Computed values

compound, space group, method, result
MgTiNiIr, F-43m, r²SCAN, μ_Ti 0.04 μB; μ_Ni 0.42 μB; μ_Ir 0.10 μB
NiPt2Zn, P4/mmm, r²SCAN, μ_Ni 0.90 μB; μ_Pt 0.20 μB
BiGaCrO5, C2/c, r2SCAN+U, μ_Cr 1.89 μB
monoclinic Ce5Ge3C, Pm, r²SCAN, μ_C -0.08 μB
monoclinic Sc3Hf2, C2/c, r²SCAN, μ_Hf 0.04 μB
monoclinic Y6CoSe5, C2/m, r²SCAN, μ_Co -0.81 μB
trigonal TaMoFe4, P-3m1, r²SCAN, μ_Ta -0.36 μB; μ_Mo 0.24 μB
hexagonal BaEu6H2Si3B6O26, P6mm, r²SCAN, μ_Eu 5.96 μB
orthorhombic Np2PuS6, Immm, r²SCAN, μ_Np 2.95 μB; μ_Pu 4.11 μB
rhombohedral NaNpPo2, R-3m, r2SCAN+rVV10, μ_Np 3.89 μB; μ_Po -0.05 μB
Rb3Np3ZrS8, R-3m, r2SCAN+rVV10, μ_Np 3.61 μB; μ_Zr 0.09 μB
LaScSb, P4/nmm, r2SCAN+rVV10, μ_La 0.21 μB; μ_Sc 0.29 μB
rhombohedral Nb2Ni3Si, R-3m, r²SCAN, μ_Nb 0.51 μB; μ_Ni 0.54 μB
triclinic AgSBr3, P-1, r2SCAN+rVV10, μ_Ag -0.03 μB; μ_S 0.17 μB
tetragonal Ni(VO)2(PO4)2·4H2O, I4/m, r2SCAN+U, μ_Ni 1.72 μB; μ_V 0.73 μB
monoclinic CrSiF6·4H2O, P21/c, r2SCAN+U+rVV10, μ_Cr 3.17 μB
tetragonal Ta2Mn5AlB2, P4/mbm, r²SCAN, μ_Ta -0.39 μB; μ_Al -0.04 μB; μ_B -0.13 μB
rhombohedral PdV4Te8, R-3m, r2SCAN+rVV10, μ_Pd -0.40 μB
YNi9Cu2, P4/mbm, r²SCAN, μ_Y -0.08 μB
cubic Ni8IrS8, Fm-3m, r²SCAN, μ_Ni 0.36 μB; μ_Ir 0.03 μB
monoclinic Ca2TiRuO6, P21/c, r²SCAN, μ_Ti -0.06 μB; μ_Ru 1.13 μB
cubic WFeCo2, Fm-3m, r²SCAN, μ_W 0.04 μB; μ_Fe 3.11 μB; μ_Co 1.70 μB
rhombohedral YCd2NpO6, R3, r2SCAN+U, μ_Np 1.87 μB
hexagonal Ti3NiAl3Si2, P-62m, r²SCAN, μ_Ti 0.37 μB; μ_Ni 0.08 μB
tetragonal BiNiO4, I41md, r2SCAN+U, μ_Ni 1.17 μB
hexagonal Gd3RhAl3Ge2, P-62m, r²SCAN, μ_Gd 7.09 μB; μ_Ge -0.07 μB
cubic perovskite barium ruthenate, Pm-3m, r²SCAN, μ_Ru 1.26 μB; μ_O 0.19 μB
orthorhombic Fe2Co3Si, Cmmm, r²SCAN, μ_Fe 3.11 μB
cubic Nb6VSn, Pm-3, r²SCAN, μ_Nb -0.06 μB; μ_V 1.22 μB
cubic KHg2UCl6, Fm-3m, r2SCAN+U, μ_U 1.12 μB; μ_Cl -0.04 μB
triclinic C32H28N6NiO4, P-1, r2SCAN+rVV10, μ_Ni 1.61 μB
cubic ScZrAgIn, F-43m, r²SCAN, μ_Sc 0.34 μB; μ_Zr 0.46 μB; μ_Ag 0.04 μB; μ_In -0.04 μB